At the HSE level, a (10-10) slab of Mg₂O₃Zn (space group P-3m1) (terminated by O (out of MgO), with Mg (out of MgO) and ZnO beneath, from the bulk band edges) shows an ionization energy of 8.85 eV.

According to HSE, the (11-1) surface of ZrVO4 (space group P2/c) (ending in O over 2 O, from the bulk band edges) has an ionization energy of 7.12 eV.

At the r2SCAN+rVV10 level, a (100) slab of C₂H₆K₃O₈P (space group P-1) (terminated by a half layer of O, with H beneath, from the bulk band edges) shows an ionization energy of 5.78 eV.

At the HSE level, a (210) slab of CrO₇RbV₂ (space group P2/c) (terminated by 2 O, with O beneath, from the bulk band edges) shows an ionization energy of 7.70 eV.

According to r2SCAN+rVV10, a (010) slab of GaSr₂Te₅Y (space group Cmc2₁) (terminated by a half layer of Te, with Te beneath, from the bulk band edges) has an ionization energy of 5.78 eV.

At the HSE level, a (010) slab of monazite-type O₄PY (terminated by a half layer of O, with O beneath, from the bulk band edges) shows an ionization energy of 8.60 eV.

According to HSE, a (001) slab of Ba₂F₂S₃Sn (space group Pnma) (terminated by 2 S, with a half layer of Ba and S beneath, from the bulk band edges) has an ionization energy of 5.48 eV.

According to HSE, the (010) surface of CaAgF3 (space group Pnma) (ending in F over Ca, from the bulk band edges) has an ionization energy of 6.86 eV.